At the LDA level, Cu3FeSe2S2 (Cmm2, No. 35) (1/1 superlattice) shows a formation enthalpy of -0.28 eV per atom. According to HSE06, TiW2N (P4/nmm, No. 129) (remark: doubtful: the cell isn't fully relaxed) has a formation enthalpy of -0.74 eV per atom. At the PET-OMAD-S (machine-learned potential) level, Ti3S (Cmcm, No. 63) shows a formation enthalpy of -0.95 eV per atom. According to SCAN, Hf2Sn (I4/mmm, No. 139) (remark: doubtful: it includes the strain energy of another functional's geometry) has a formation enthalpy of -0.37 eV per atom. According to HSE06, ZnSbP (R3m, No. 160) has a formation enthalpy of 0.19 eV per atom. According to PBEsol+D3(BJ), a nanosheet of ordered GaTe0.5Se0.5 has a formation enthalpy of -0.27 eV per atom. At the PBEsol level, HfFeZn4 (F-43m, No. 216) shows a formation enthalpy of -0.12 eV per atom. At the WC level, NbCo2Ga (Fm-3m) shows a formation enthalpy of -0.36 eV per atom. According to PBEsol, ScTiAu2 (Pmm2, No. 25) (3/3 superlattice) has a formation enthalpy of -0.61 eV per atom. According to rSCAN, RuGe (Pm-3m, No. 221) (remark: doubtful: it includes the strain energy of another functional's geometry) has a formation enthalpy of -0.23 eV per atom. At the HSE06 level, Y2RuZnC (P4/mmm, No. 123) (remark: doubtful: it includes the strain energy of another functional's geometry) shows a formation enthalpy of -0.52 eV per atom. According to r²SCAN+rVV10, TaRhCuNi3 (R3m) (remark: doubtful: it includes the strain energy of another functional's geometry) has a formation enthalpy of -0.25 eV per atom. At the HSE06 level, ordered CuAl0.5Ga0.5O2 (P-6m2, No. 187) (2/2 superlattice) shows a formation enthalpy of -1.80 eV per atom. At the MACE-MPA-0 (machine-learned potential) level, Fe2Pd4CuAg (P4/mmm, No. 123) (2/2 superlattice) shows a formation enthalpy of -0.09 eV per atom. At the SevenNet-0 (machine-learned potential) level, ordered InP0.5As0.25Sb0.25 (I-4, No. 82) shows a formation enthalpy of -0.17 eV per atom. At the LDA level, Rh6IrPt (P4/mmm) (1 + 1 superlattice) (remark: doubtful: it includes the strain energy of another functional's geometry) shows a formation enthalpy of 0.01 eV per atom. According to r2SCAN, ordered Ba0.5Sr0.5MgPH (P3m1, No. 156) (1/1 superlattice) has a formation enthalpy of -0.95 eV per atom. Experiment gives MoS2 (P63/mmc) a formation enthalpy of -276.1 kJ/mol (single crystal, 298 K). According to RPA@r²SCAN, molybdenum disulfide (R-3m, No. 166) has a formation enthalpy of -0.75 eV per atom. According to PBEsol, NbRuO4 (Pmn21, No. 31) (2/2 superlattice) has a formation enthalpy of -1.93 eV per atom. According to PET-OMAD-S (machine-learned potential), InGaAl2Sb4 (P222) has a formation enthalpy of 0.02 eV per atom. At the PBEsol level, ordered YAgSi0.5Ge0.5 (P-3m1, No. 164) (2/2 superlattice) shows a formation enthalpy of -0.63 eV per atom. At the WC level, MoWPt4Pd4 (P21/m) (2 + 2 superlattice) (remark: doubtful: it includes the strain energy of another functional's geometry) shows a formation enthalpy of -0.23 eV per atom. According to LDA, Mo2CoCu (Pmm2, No. 25) (remark: doubtful: it includes the strain energy of another functional's geometry) has a formation enthalpy of 0.11 eV per atom. According to LDA, YBiO3 (P3m1, No. 156) (1/1 superlattice) (remark: doubtful: it includes the strain energy of another functional's geometry) has a formation enthalpy of -2.63 eV per atom.